DFT results

crystal  symmetry  method  remark  result
thallium ytterbium indium telluride TlYbInTe₃  Cmcm  r2SCAN+rVV10  -  Te 5s PDOS at EF (states/eV/Te atom) 0.004; Te 5p PDOS at EF (states/eV/Te atom) 0.033
strontium platinum oxide Sr₂PtO₄  I4₁/acd  r²SCAN  -  bulk modulus 136 GPa
intermetallic Sr₈MgIn₂  Immm  r²SCAN  -  mean net atomic charge of Sr from Bader analysis 1.00 e; mean net atomic charge of Mg from Bader analysis -2.31 e; mean net atomic charge of In from Bader analysis -2.86 e
dysprosium iron phosphide DyFe₅P₃  Pnma  r²SCAN  -  Fe–P nearest-neighbor distance 2.27 Å; Dy–P nearest-neighbor distance 2.82 Å
cesium strontium chromium sulfide CsSrCrS₄  P2₁/m  r2SCAN+rVV10  -  cell volume per atom 27.3 A^3/atom
intermetallic YSc₂Fe₉  R-3m  r²SCAN  -  elastic stiffness C11 194 GPa; elastic stiffness C12 61.3 GPa; elastic stiffness C13 78.9 GPa; elastic stiffness C33 227 GPa; elastic stiffness C44 61.9 GPa; elastic stiffness C14 9.9 GPa
ordered Mn₂In₂Se₂.₅S₂.₅  Cm  r2SCAN+rVV10  -  occupied Se 4p band center relative to the valence band maximum -3.49 eV; S 3p PDOS per atom integrated over occupied states 5.0; occupied S 3p band center relative to the valence band maximum -3.26 eV
calcium cobalt iridium oxide Ca₃CoIrO₆  C2/c  r2SCAN+U  -  magnitude of the spin contribution to the cobalt magnetic moment in the presence of SOC 2.60 μ_B
γ-tristrontium tungstate  -  r2SCAN + spin-orbit coupling  -  SOC-corrected r2SCAN band gap 3.48 eV
lithium potassium molybdate  Cc  r²SCAN  -  K-site Vzz 1.19 ×10²¹ V/m²; potassium electric field gradient (EFG) asymmetry parameter 0.26; magnitude of the K quadrupole coupling constant 1.73 MHz; position of the highest-frequency peak in the potassium NQR spectrum 0.877 MHz; Li-site Vzz -0.06 ×10²¹ V/m²; lithium electric field gradient (EFG) asymmetry parameter 0.18
potassium radium iodide K₃RaI₄  P6₃/mmc  r2SCAN+rVV10  -  N(EF) including spin-orbit coupling 0.03 per eV per atom
BaSc2F8  C2  r2SCAN shifted to the HSE06 gap  -  E_onset (direct absorption, α = 1/μm) 8.99 eV; theoretical onset–gap separation (E_onset − E_gap) 0.11 eV; E_onset (direct absorption, α = 10/μm) 9.22 eV; α_dir(589 nm) 0.00 per μm; theoretical maximum power conversion efficiency of a 0.5 μm thick solar cell from direct absorption 0.0 %
AgPbScF6  P-31c  r²SCAN  -  magnitude of the Sc quadrupole coupling constant 2.91 MHz; position of the highest-frequency peak in the scandium NQR spectrum 0.623 MHz; F-site Vzz -4.10 ×10²¹ V/m²; fluorine electric field gradient (EFG) asymmetry parameter 0.65
intermetallic Ba₂Ca₃Pd₂  C2/m  r²SCAN  -  magnitude of the Pd quadrupole coupling constant 73.4 MHz; position of the highest-frequency peak in the palladium NQR spectrum 19.8 MHz
barium uranium zirconium oxide BaUZrO₆  P-31c  r2SCAN shifted to the HSE06 gap  -  E_onset (direct absorption, α = 1/μm) 4.28 eV; theoretical onset–gap separation (E_onset − E_gap) 0.18 eV; E_onset (direct absorption, α = 10/μm) 4.92 eV; α_dir(589 nm) 0.00 per μm; theoretical maximum power conversion efficiency of a 0.5 μm thick solar cell from direct absorption 0.0 %
intermetallic Sc₆RhGa₅  Cmmm  r²SCAN  -  average interband contribution to Im(ε) in the 800–2500 nm range 39
barium calcium tungstate  R-3  r²SCAN  -  band gap pressure coefficient 13.4 meV/GPa; theoretical band-gap deformation potential dE_g/d ln V -1.67 eV; theoretical slope of the minimum direct gap vs. ln(V/V0) -1.67 eV; bulk modulus 124 GPa
intermetallic ScZrCu₂Sn₂  P3m1  r²SCAN  -  absorption cross section per particle volume (C_abs/V) for a small sphere immersed in water, 400 to 700 nm 12 μm²/μm³; absorption cross section per particle volume (C_abs/V) for a small sphere immersed in water, 700 to 1350 nm 3.8 μm²/μm³
ZnMnSiO₄  Cmcm  r2SCAN+U  -  maximum sphere-projected spin moment 4.27 μ_B; mean spin-splitting energy over the uppermost 1 eV of the occupied bands 0.006 eV; mean spin-splitting energy over the first 1 eV of the unoccupied bands 0.001 eV; total energy of the lowest non-AM ordering minus that of the lowest AM ordering 0.3 meV per magnetic atom
antiperovskite Nd3SnN  Pm-3m  r2SCAN+rVV10  metallic, and in good metals electrons carry most of the heat  B/G 1.57; P-wave velocity VP 4.62 km s⁻¹; vt 2.71 km s⁻¹; average elastic wave velocity vm 3.00 km s⁻¹; T_Debye 307 K; minimum lattice thermal conductivity κ_min 0.66 W/m-K
zirconium zinc silicide Zr₂ZnSi₂  C2/m  r²SCAN  -  bulk modulus 139 GPa
hafnium platinum antimonide Hf₃Pt₃Sb₄  I-43d  r2SCAN + spin-orbit coupling  -  VB spin splitting 120 meV; SOC-induced conduction-band spin splitting 0.00 meV
intermetallic SrIr  R-3m  r2SCAN+rVV10  -  mean Sr Bader volume 36.3 Å3; mean Ir Bader volume 29.4 Å3
Rb3Ca2PuO6  C2/m  r2SCAN+U  -  O 2p PDOS per atom integrated over occupied states 5.1; occupied O 2p band center relative to the valence band maximum -1.79 eV
potassium silver nickel chloride KAgNiCl₆  P312  r2SCAN+U+rVV10  -  electron effective mass 12.00 m0
lanthanum magnesium titanate  C2/m  r²SCAN  -  elastic stiffness C11 292 GPa; elastic stiffness C12 89.3 GPa; elastic stiffness C13 106 GPa; elastic stiffness C22 295 GPa; elastic stiffness C23 94.4 GPa; elastic stiffness C33 303 GPa
Pu₄Cl₅F₄  I4/m  r2SCAN+U  -  net magnetization 1.77 Bohr magnetons per atom
intermetallic W₂RhPt₂  C2/m  r²SCAN  -  absorption cross section per particle volume (C_abs/V) for a small sphere immersed in water, 400 to 700 nm 9.6 μm²/μm³; absorption cross section per particle volume (C_abs/V) for a small sphere immersed in water, 700 to 1350 nm 3.2 μm²/μm³
TaAlGe  Fdd2  r²SCAN  -  mean Ta Bader volume 18.0 Å3; mean Al Bader volume 10.3 Å3; mean Ge Bader volume 19.9 Å3
zinc manganese aluminum sulfide ZnMnAlS₄  Imma  r²SCAN  -  EF-referenced center of mass of the occupied S 3p partial DOS -3.64 eV
lanthanum tin telluride La₂SnTe₄  C2/m  r2SCAN+rVV10  -  E_above_hull 126 meV/atom; crystal binding energy relative to isolated atoms 4.44 eV atom⁻¹; D_calc 5.57 g/cc; formation energy per atom including spin-orbit coupling -1.293 eV atom⁻¹
V3Se4S2  P-6m2  r2SCAN+rVV10  -  maximum sphere-projected spin moment 1.01 μ_B